Calculated properties

The reaction Mo(cht)(CO)3 → C10H7MoO3* + H* (by C-H scission; Mo(cht)(CO)3 = tricarbonyl(cycloheptatriene)molybdenum) on bare copper(111) (cell footprint 0.88 nm²) was studied in r2SCAN+rVV10 (remark: this method missed its lab check on barriers; crowded by its periodic images), where its ΔE‡ relative to the separated reactants equals -0.74 eV.
Within RPBE ΔSCF on r2SCAN+rVV10 geometries, a C atom (in CO; bonded to O, and to 3 W of the surface) of reacted Mo(CO)6 (split into C5MoO5 (on W) and CO (on W)) on bare W(110) (coverage 0.88 per nm²) (remark: not checked against measurements; other products may be lower) is found to have a C 1s core-level shift (work function of the adsorbate-free surface added) with respect to C bound to O and Mo in gaseous molybdenum hexacarbonyl of -3.21 eV.
Within r2SCAN on rescaled PBEsol geometries, cleavage along a (0001) plane doped with Sb at Co sites in Co [P63/mmc, #194] (1 Sb per 4 primitive in-plane unit cells (planar density 4.78 × 10¹⁴ cm⁻²), electrically neutral cell, fracture plane between layers initially 1.98 Å apart) (remark: the same calculation in PBEsol missed its lab check) is found to have a change in relaxed work of separation per Sb atom (bulk-to-surface segregation energy, negative if embrittling) of -2.58 eV and a relaxed (W_sep − W_sep,pure)/W_sep,pure of -44.6 %.
HfCl4 adsorbed on a full inhibitor layer of aniline (bound by aniline + OH* → C6H6N* + H2O; 2.7 per nm²), less one molecule per cell, on OH-terminated amorphous TiO2 (4.1 OH nm⁻²) (cell footprint 1.46 nm²) was studied in transition-state theory on optB88-vdW//r2SCAN+rVV10 (remark: not checked against measurements; one patch of a glass that a learned potential made; with estimated vibrations), where its Arrhenius activation energy of molecular desorption at 250 °C equals 2.39 eV, its log10(k_des/s⁻¹) for molecular desorption at 150 °C equals -10.6, its log10(k_des/s⁻¹) for molecular desorption at 250 °C equals -5.2 and its log10(k_des/s⁻¹) for molecular desorption at 350 °C equals -1.5.
Within harmonic transition-state theory on RPBE//rev-vdW-DF2, the elementary step *SiF + *H → *HF + *Si on the Ni-terminated (100) surface of δ-phase Ni2Si (b < a < c setting) (remark: the surface itself rearranges) is found to have a log10 of the site-normalized backward rate constant in s⁻¹ at unit coverages, 300 °C of 6.4.
Within HSE06 (partly with r2SCAN force constants) + T-matrix and Boltzmann transport, Zr at the Si position (ZrSi) in 4H-SiC [P63mc, #186] (4H, Si(k) site, neutral charge state, defect concentration 1×10²⁰ cm⁻³, directionally averaged) (remark: the same calculation in r2SCAN missed its lab check; from a small supercell, whose images affect the defect strongly) is found to have a lattice thermal conductivity κ_L at 200 K of 262 W/(m K), a lattice thermal conductivity κ_L at 400 K of 132 W/(m K) and a lattice thermal conductivity κ_L at 600 K of 92.1 W/(m K).
Within rev-vdW-DF2//r2SCAN+rVV10, the reaction SiH3* → SiH2* + H* (decomposition of an adsorbed fragment; the group's H moves to a surface Si atom that is three or more bonds from its site, and its Si atom bonds to a surface Si atom that is two bonds from its site) at the two atoms of one dimer (Si-SiH3 and Si-H) on otherwise bare Si(001)-(2×1) with one P atom immediately beneath the site (cell cross-section 2.36 nm² parallel to the surface) (remark: r2SCAN+rVV10 missed its lab check on barriers; a bare dimer is flat rather than buckled in some state; a lower path may exist; its electronic state is in doubt) is found to have an E_a of 1.01 eV and an activation energy for the back reaction of 1.72 eV.
Within r2SCAN+rVV10//rev-vdW-DF2, SiCl2OC(CH3)(CHC(CH3)(O)) adsorbed on Si-terminated CoSi2(111) (remark: the same calculation in rev-vdW-DF2 missed its lab check) is found to have a formation energy, gas references CH4, H2O, SiH4, HCl and H2 of 1.53 eV.